Computed values

| Crystal | Space group | Method | Remark | SiGe–SiC mixing energy (F4̄3m endmembers as reference) [meV atom⁻¹] |
|---|---|---|---|---|
| Si₄Ge₃C | No. 215 | DFT (PBE) | doubtful: it includes the strain energy of another functional's geometry | 269.4 |
| Si₂GeC | No. 115 | DFT (PBE) | doubtful: it includes the strain energy of another functional's geometry | 429.1 |
| Si4GeC3 | P-43m | PET-OMat-S (machine-learned potential) | - | 379.3 |